Relaxed structures from a DFT study of the reaction GaCl2* + H* → GaCl* + HCl(g) (elimination from an adsorbed fragment; the group's Cl leaves with the other site's H) at two bonded surface atoms (In-H and N-GaCl2) on otherwise clean InN(10-10)

They can include metastable forms and reference structures, such as a clean host or a free molecule. Learned potentials proposed many of the starting structures, and made any amorphous part.

A slab (ClGaH16In48N48), relaxed in r2SCAN+rVV10 with the first 48 atoms held:
114
Lattice="14.1508 0 0 0 11.4112 0 0 0 25" pbc="T T F"
H 0 5.147 6
H 3.538 5.147 6
H 7.075 5.147 6
H 10.613 5.147 6
H 0 10.852 6
H 3.538 10.852 6
H 7.075 10.852 6
H 10.613 10.852 6
H 0 2.487 6.701
H 3.538 2.487 6.701
H 7.075 2.487 6.701
H 10.613 2.487 6.701
H 0 8.193 6.701
H 3.538 8.193 6.701
H 7.075 8.193 6.701
H 10.613 8.193 6.701
In 0 0 7.658
In 3.538 0 7.658
In 7.075 0 7.658
In 10.613 0 7.658
N 0 2.165 7.658
N 3.538 2.165 7.658
N 7.075 2.165 7.658
N 10.613 2.165 7.658
In 0 5.706 7.658
In 3.538 5.706 7.658
In 7.075 5.706 7.658
In 10.613 5.706 7.658
N 0 7.87 7.658
N 3.538 7.87 7.658
N 7.075 7.87 7.658
N 10.613 7.87 7.658
In 1.769 2.853 8.68
In 5.307 2.853 8.68
In 8.844 2.853 8.68
In 12.382 2.853 8.68
N 1.769 5.018 8.68
N 5.307 5.018 8.68
N 8.844 5.018 8.68
N 12.382 5.018 8.68
In 1.769 8.558 8.68
In 5.307 8.558 8.68
In 8.844 8.558 8.68
In 12.382 8.558 8.68
N 1.769 10.723 8.68
N 5.307 10.723 8.68
N 8.844 10.723 8.68
N 12.382 10.723 8.68
N 1.774 2.136 10.707
N 5.307 2.129 10.699
N 8.839 2.136 10.707
N 12.382 2.134 10.708
In 1.761 5.657 10.73
In 5.307 5.665 10.719
In 8.852 5.657 10.73
In 12.382 5.653 10.742
N 1.774 7.836 10.706
N 5.307 7.841 10.705
N 8.84 7.836 10.706
N 12.382 7.834 10.704
In 1.766 11.367 10.735
In 5.307 11.363 10.735
In 8.847 11.367 10.735
In 12.382 11.363 10.737
In 0.005 2.845 11.704
In 3.551 2.828 11.718
In 7.062 2.828 11.718
In 10.609 2.845 11.704
N 3.543 4.986 11.737
N 7.07 4.986 11.737
In 0.001 8.55 11.7
In 3.541 8.568 11.701
In 7.072 8.568 11.701
In 10.612 8.55 11.7
N 0.003 4.999 11.775
N 10.611 4.999 11.775
N 0 10.704 11.766
N 3.536 10.716 11.763
N 7.078 10.716 11.763
N 10.613 10.704 11.766
N 0.007 2.118 13.791
N 3.551 2.125 13.792
N 7.063 2.125 13.792
N 10.606 2.118 13.791
In 3.503 5.671 13.792
In 7.11 5.671 13.792
N 0.001 7.815 13.785
N 3.544 7.821 13.777
N 7.07 7.821 13.777
N 10.612 7.815 13.784
In 0.003 5.66 13.896
In 10.61 5.66 13.896
In 0.001 11.371 13.883
In 3.534 11.373 13.883
In 7.079 11.373 13.883
In 10.612 11.371 13.883
In 12.382 8.703 14.549
In 1.781 2.989 14.569
In 8.832 2.989 14.569
In 12.382 2.991 14.555
In 1.771 8.7 14.552
In 5.307 8.688 14.607
In 8.842 8.7 14.552
In 5.307 2.859 14.749
N 5.307 5.001 14.743
N 1.792 5.02 14.825
N 8.821 5.02 14.825
N 12.382 5.012 14.829
N 1.768 10.72 14.818
N 5.306 10.716 14.799
N 8.845 10.72 14.818
N 12.382 10.724 14.818
Ga 5.306 5.621 16.574
Cl 5.307 2.956 17.214
